Simulation summary

According to optB88-vdW//rev-vdW-DF2, the reaction Pt(CH2CHCH2)2* → Pt(CH2CHCH2)* + CH2CHCH2* on Si-terminated PtSi(011) (axes b < a < c) precovered with 17.7 Pt per nm² (1.58 nm² cell) (remark: the same calculation in rev-vdW-DF2 missed its lab check on clean surfaces' barriers; the surface itself rearranges) has an activation energy from the adsorbed reactant of 0.16 eV and a transition-state energy referenced to the vapour-phase reactant of -3.20 eV.

At the RPBE on rescaled r2SCAN geometries level, an isolated 1.99 nm thick (001) slab of Al3 Hf1 in I4/mmm (D0_22, 9-layer slab with Al termination on both sides, T = 300 K, transport along [010]) (remark: not checked against measurements) shows a ballistic conductance per unit width of 11.7 G₀/nm, a specific ballistic conductance Gb/A of 0.449 ×10¹⁵ S/m², a ballistic conductance per unit area relative to bulk of 0.881 and an electrical conductivity normalized to the bulk value for the same constant relaxation time of 0.668.

According to HSE06, Si on Hf's site next to a vacancy of O in HfO2 in Pca21 (charge +1, spin 1/2, on the O site with 4 Hf at a mean 2.18 Å, about C1 symmetry, nucleus: Hf with 7 O at 2.06 to 2.24 Å, 3.77 Å from the atom with the most spin) (remark: hardly checked against measurements for such a metal; the electron may be partly the host's own; the orbital term is left out, and may be large; the isotropic part lacks core polarization) has a ¹⁷⁷Hf HFC principal value Aii (lowest in magnitude) of 12.2 MHz, a ¹⁷⁷Hf A-tensor eigenvalue of intermediate magnitude of 12.3 MHz and a ¹⁷⁷Hf principal hyperfine coupling constant (largest in magnitude) of 13.8 MHz.

According to harmonic transition-state theory on RPBE//rev-vdW-DF2, the step SiH3CH3* → CH3* + SiH3* on the tetragonal polymorph of MoSi2, (110) facet, Mo/Si-terminated has a log10 of the forward rate coefficient in s⁻¹ at 200 °C of -1.1, a log10 of the forward rate coefficient in s⁻¹ at 300 °C of 1.2, a log10 of the forward rate coefficient in s⁻¹ at 400 °C of 2.7, a common logarithm of the rate constant of the back reaction in s⁻¹ per site, at 300 °C and unit coverages of 7.4 and a log10 of the probability of reaction per surface impingement from the gas at 300 °C of -10.1.